tetragonal intermetallic TiIrPtZn in #119
functional: DFT-r2SCAN
Ti 3d orbital occupancy per atom: 2.9
DOS-weighted average of E − EF over occupied Ti 3d states: -2.84 eV
Ir 5d orbital occupancy per atom: 8.2
DOS-weighted average of E − EF over occupied Ir 5d states: -3.03 eV
Pt 5d orbital occupancy per atom: 9.0
DOS-weighted average of E − EF over occupied Pt 5d states: -4.12 eV

monoclinic intermetallic Co5CuGa6 in #10
functional: DFT-r2SCAN
Co 3d orbital occupancy per atom: 8.0
DOS-weighted average of E − EF over occupied Co 3d states: -1.99 eV
Cu 3d orbital occupancy per atom: 9.7
DOS-weighted average of E − EF over occupied Cu 3d states: -4.10 eV
Ga 4s orbital occupancy per atom: 1.0
DOS-weighted average of E − EF over occupied Ga 4s states: -7.90 eV

CaRh3SnGe in P-6m2
functional: DFT-r2SCAN
Rh 4d orbital occupancy per atom: 8.5
DOS-weighted average of E − EF over occupied Rh 4d states: -2.34 eV
Sn 5s orbital occupancy per atom: 1.4
DOS-weighted average of E − EF over occupied Sn 5s states: -8.17 eV
Sn 5p orbital occupancy per atom: 2.7
DOS-weighted average of E − EF over occupied Sn 5p states: -3.53 eV

orthorhombic Ba2NiZrS5 (barium nickel zirconium sulfide) in #36
functional: r²SCAN+rVV10
Ba 5p orbital occupancy per atom: 6.0
band center ε_5p − E_VBM of occupied Ba states: -12.58 eV
Ni 3d orbital occupancy per atom: 8.4
band center ε_3d − E_VBM of occupied Ni states: -2.87 eV
Zr 4d orbital occupancy per atom: 2.6
S 3p orbital occupancy per atom: 5.0

tetragonal Nb4VSi3 (niobium vanadium silicide) in #140
functional: DFT-r2SCAN
Nb 4d orbital occupancy per atom: 4.4
DOS-weighted average of E − EF over occupied Nb 4d states: -2.49 eV
V 3d orbital occupancy per atom: 3.9
DOS-weighted average of E − EF over occupied V 3d states: -1.77 eV
Si 3p orbital occupancy per atom: 2.9
DOS-weighted average of E − EF over occupied Si 3p states: -3.67 eV

cubic Yb2Sn2O7 (ytterbium tin oxide) in #227
functional: DFT-r2SCAN
Sn 5p orbital occupancy per atom: 0.9
band center ε_5p − E_VBM of occupied Sn states: -3.84 eV
O 2p orbital occupancy per atom: 5.0
band center ε_2p − E_VBM of occupied O states: -2.33 eV

RbTl2Br3 in Immm
functional: r²SCAN+rVV10
Rb 4p orbital occupancy per atom: 6.0
band center ε_4p − E_VBM of occupied Rb states: -9.78 eV
Tl 6s orbital occupancy per atom: 2.0
band center ε_6s − E_VBM of occupied Tl states: -3.65 eV
Tl 6p orbital occupancy per atom: 0.8
Br 4p orbital occupancy per atom: 5.5

tetragonal AgCuPO4 in #82
functional: r²SCAN+U
Ag 4d orbital occupancy per atom: 9.9
band center ε_4d − E_VBM of occupied Ag states: -1.70 eV
Cu 3d orbital occupancy per atom: 9.2
band center ε_3d − E_VBM of occupied Cu states: -4.12 eV
P 3p orbital occupancy per atom: 1.1
band center ε_3p − E_VBM of occupied P states: -6.18 eV

tetragonal intermetallic Zr4GaSn in #124
functional: DFT-r2SCAN
Sn 5s orbital occupancy per atom: 1.3
DOS-weighted average of E − EF over occupied Sn 5s states: -7.91 eV
Sn 5p orbital occupancy per atom: 3.0
DOS-weighted average of E − EF over occupied Sn 5p states: -2.78 eV

cubic intermetallic La2RuGa6 in #225
functional: DFT-r2SCAN
La 5d orbital occupancy per atom: 2.3
DOS-weighted average of E − EF over occupied La 5d states: -2.60 eV
La 4f orbital occupancy per atom: 0.2
DOS-weighted average of E − EF over occupied La 4f states: -1.50 eV
Ru 4d orbital occupancy per atom: 7.4
DOS-weighted average of E − EF over occupied Ru 4d states: -1.99 eV

rhombohedral intermetallic YAu4In3 in #166
functional: DFT-r2SCAN
In 5p orbital occupancy per atom: 2.2
DOS-weighted average of E − EF over occupied In 5p states: -3.81 eV

Hf3RuZn2 in P4/mmm
functional: DFT-r2SCAN
Hf 5d orbital occupancy per atom: 3.3
DOS-weighted average of E − EF over occupied Hf 5d states: -2.42 eV
Ru 4d orbital occupancy per atom: 7.3
DOS-weighted average of E − EF over occupied Ru 4d states: -3.10 eV
Zn 3d orbital occupancy per atom: 9.9
DOS-weighted average of E − EF over occupied Zn 3d states: -7.52 eV

Ba2Au3Zn4Bi in P-4m2
functional: DFT-r2SCAN
Ba 5p orbital occupancy per atom: 6.0
DOS-weighted average of E − EF over occupied Ba 5p states: -13.88 eV
Au 5d orbital occupancy per atom: 9.8
DOS-weighted average of E − EF over occupied Au 5d states: -4.65 eV
Zn 3d orbital occupancy per atom: 10
DOS-weighted average of E − EF over occupied Zn 3d states: -7.51 eV

hexagonal Ir7Sn4B3 (iridium tin boride) in #176
functional: DFT-r2SCAN
Ir 5d orbital occupancy per atom: 8.0
DOS-weighted average of E − EF over occupied Ir 5d states: -3.45 eV
Sn 5s orbital occupancy per atom: 1.4
DOS-weighted average of E − EF over occupied Sn 5s states: -8.16 eV
Sn 5p orbital occupancy per atom: 2.5
DOS-weighted average of E − EF over occupied Sn 5p states: -4.35 eV

orthorhombic PbZrO3 (lead zirconium oxide) in #74
functional: DFT-r2SCAN
O 2p orbital occupancy per atom: 4.9
band center ε_2p − E_VBM of occupied O states: -2.35 eV

orthorhombic CuInHfSe2S in #63
functional: DFT-r2SCAN
Se 4p orbital occupancy per atom: 4.6
band center ε_4p − E_VBM of occupied Se states: -3.21 eV
S 3p orbital occupancy per atom: 4.7
band center ε_3p − E_VBM of occupied S states: -4.14 eV

La6As3TeSe2 in C2/m
functional: r²SCAN+rVV10
La 5d orbital occupancy per atom: 2.0
La 4f orbital occupancy per atom: 0.2
DOS-weighted average of E − EF over occupied La 4f states: -2.31 eV
As 4s orbital occupancy per atom: 1.5
DOS-weighted average of E − EF over occupied As 4s states: -10.59 eV
As 4p orbital occupancy per atom: 3.7

tetragonal intermetallic Sr2AgZn3Sn4 in #115
functional: DFT-r2SCAN
Sn 5p orbital occupancy per atom: 3.6
DOS-weighted average of E − EF over occupied Sn 5p states: -2.60 eV

orthorhombic intermetallic UFeAl in #38
functional: DFT-r2SCAN
Al 3p orbital occupancy per atom: 2.0
DOS-weighted average of E − EF over occupied Al 3p states: -2.76 eV

rucklidgeite (PbBi2Te4) in R-3m
functional: r²SCAN+rVV10
Pb 6s orbital occupancy per atom: 1.9
band center ε_6s − E_VBM of occupied Pb states: -7.75 eV
Pb 6p orbital occupancy per atom: 1.8
Bi 6s orbital occupancy per atom: 2.0
band center ε_6s − E_VBM of occupied Bi states: -10.89 eV
Bi 6p orbital occupancy per atom: 2.6

monoclinic Rb2(OH)I in #11
functional: r²SCAN+rVV10
I 5p orbital occupancy per atom: 5.7
band center ε_5p − E_VBM of occupied I states: -0.97 eV

Pd6Au5As in Immm
functional: DFT-r2SCAN
Pd 4d orbital occupancy per atom: 9.3
DOS-weighted average of E − EF over occupied Pd 4d states: -2.64 eV
Au 5d orbital occupancy per atom: 9.7
DOS-weighted average of E − EF over occupied Au 5d states: -3.98 eV
As 4s orbital occupancy per atom: 1.6
DOS-weighted average of E − EF over occupied As 4s states: -12.15 eV

ZrTi2Pd4As4 in Pm
functional: DFT-r2SCAN
Zr 4d orbital occupancy per atom: 3.0
DOS-weighted average of E − EF over occupied Zr 4d states: -3.02 eV
Ti 3d orbital occupancy per atom: 2.9
DOS-weighted average of E − EF over occupied Ti 3d states: -2.17 eV
Pd 4d orbital occupancy per atom: 9.2
DOS-weighted average of E − EF over occupied Pd 4d states: -3.77 eV

monoclinic Hf2Zr3NbN6 (hafnium zirconium niobium nitride) in #12
functional: DFT-r2SCAN
Hf 5d orbital occupancy per atom: 2.3
DOS-weighted average of E − EF over occupied Hf 5d states: -5.06 eV
Zr 4d orbital occupancy per atom: 2.5
DOS-weighted average of E − EF over occupied Zr 4d states: -4.47 eV
Nb 4d orbital occupancy per atom: 3.7
DOS-weighted average of E − EF over occupied Nb 4d states: -3.41 eV

Sc3V3Ru10B4 in Amm2
functional: DFT-r2SCAN
Sc 3d orbital occupancy per atom: 1.8
DOS-weighted average of E − EF over occupied Sc 3d states: -2.15 eV
V 3d orbital occupancy per atom: 3.7
DOS-weighted average of E − EF over occupied V 3d states: -2.24 eV
Ru 4d orbital occupancy per atom: 7.3
DOS-weighted average of E − EF over occupied Ru 4d states: -2.70 eV

PuIBrF in R3m
functional: r²SCAN+rVV10
Pu 6d orbital occupancy per atom: 1.3
band center ε_6d − E_VBM of occupied Pu states: -4.02 eV
Pu 5f orbital occupancy per atom: 5.2
band center ε_5f − E_VBM of occupied Pu states: -1.00 eV
I 5p orbital occupancy per atom: 5.1
band center ε_5p − E_VBM of occupied I states: -2.24 eV

CsMnAmSe3 in Cmcm
functional: r²SCAN+rVV10
Cs 5p orbital occupancy per atom: 6.0
band center ε_5p − E_VBM of occupied Cs states: -8.51 eV
Mn 3d orbital occupancy per atom: 5.3
band center ε_3d − E_VBM of occupied Mn states: -3.02 eV
Am 6d orbital occupancy per atom: 2.1
Am 5f orbital occupancy per atom: 6.4

tetragonal InGa2Se4 (indium gallium selenide) in #111
functional: r²SCAN+rVV10
Se 4p orbital occupancy per atom: 4.4
DOS-weighted average of E − EF over occupied Se 4p states: -4.63 eV

rhombohedral CrV3(PO4)6 in #146
functional: r²SCAN+U
O 2p orbital occupancy per atom: 4.9
band center ε_2p − E_VBM of occupied O states: -3.72 eV

cubic ordered W0.75Mo0.25 in #225
functional: DFT-r2SCAN
W 5d orbital occupancy per atom: 4.9
DOS-weighted average of E − EF over occupied W 5d states: -3.17 eV
Mo 4d orbital occupancy per atom: 5.2
DOS-weighted average of E − EF over occupied Mo 4d states: -3.17 eV

tetragonal intermetallic Ba2Ag3Au4In in #115
functional: DFT-r2SCAN
In 5s orbital occupancy per atom: 1.6
DOS-weighted average of E − EF over occupied In 5s states: -5.29 eV
In 5p orbital occupancy per atom: 2.5
DOS-weighted average of E − EF over occupied In 5p states: -2.73 eV

SrTaRuAs2 in I-4m2
functional: DFT-r2SCAN
Ta 5d orbital occupancy per atom: 4.0
DOS-weighted average of E − EF over occupied Ta 5d states: -3.17 eV
Ru 4d orbital occupancy per atom: 7.4
DOS-weighted average of E − EF over occupied Ru 4d states: -2.68 eV
As 4s orbital occupancy per atom: 1.6
DOS-weighted average of E − EF over occupied As 4s states: -11.93 eV